Simulation summary

Crystal, Case, Method, Remark, Result
the aqueous oxidation of the Si-Ge bond of SiH2(OH)-Ge(GeH3)3 (a cluster model of SiGe) by peracetic acid, "3 further explicit waters, etchant at 1 mol/L, multistep oxidation", LC-ωPBE-D3(BJ)/SMD//B3LYP-D4, "this method missed its lab check; in ωB97M-V/SMD it lies below a neighboring minimum, so is no barrier from that side", G(TS1) − G(separated reactants) for Si–O bond formation with H transfer at 25 °C 61.4 kJ/mol; ΔG‡ of TS2 (2 H transfers) measured from the separated reactants at 25 °C 55.4 kJ/mol
dimerized Si(100)-(2×1) with one terminal Si-F bond per dimer atom, "etch step (*Si)2(*SiF)SiF + HF(g) → (*Si)(*SiF)SiF2 + *SiH (HF breaking the Si-Si back bond; doped with As; As in place of a subsurface Si, two bonds from the site), 1.18 nm² slab model", r2SCAN+rVV10, "not checked against measurements; a state is metallic, and so sensitive to the k-mesh", energy of adsorption before reaction (negative = favourable) -0.45 eV